At the r2SCAN, from the Fermi surface level, Fe₂Co₃Al (Cmmm, no. 65) shows a mean intraband plasma frequency of 5.51 eV.
According to r2SCAN+rVV10, vacancy-ordered double perovskite potassium hexachlorotitanate has a calculated band-gap energy of 2.3 eV.
At the r2SCAN level, the (101̄1) facet of Ti₂VMo₂ (R3̄m, no. 166) shows a surface energy σ of 2.6 J/m².
According to HSEsol, Cs₁₆LiCu₁₅Se₁₆ (C2/m, no. 12) has a bandgap calculated with spin–orbit coupling (SOC) of 2.42 eV, a ρ_calc of 4.63 g/cm^3 and an energy relative to the most stable decomposition products of 42 meV per atom.
At the r2SCAN level, the (100) surface of NiRuGa2 (P4/mmm) (no spin) shows a surface energy σ of 1.6 J/m².
At the r2SCAN level, the (100) surface of AgSbSe (Pnma) (remark: on (100), next to Ag and Se, at a higher saddle than the lowest, with the bond at 1.83 Å) shows a r2SCAN transition-state energy for H₂ dissociation of 1.58 eV.
According to r2SCAN, LiNb8Rh23 (P4/mmm) has a bulk modulus K of 260 GPa.
At the r2SCAN level, Ca₄₈SnGe₇O₆₄ (Fm3̄m, no. 225) shows an atomic volume of 14 A^3/atom.